the reaction Mo(PF3)3* → Mo(PF3)2* + PF3* on Mo/N-terminated β-Mo2N(001); rev-vdW-DF2 (remark: an earlier saddle may be higher; further bonds break past the saddle); Mo-P distance in the transition state (breaking bond): 3.85 Å; magnitude of the transition state's imaginary frequency (rigid slab): 23 cm-1; net Bader charge on the adsorbate in the transition state: -1.20 e; zero-point correction to the forward barrier: -0.05 eV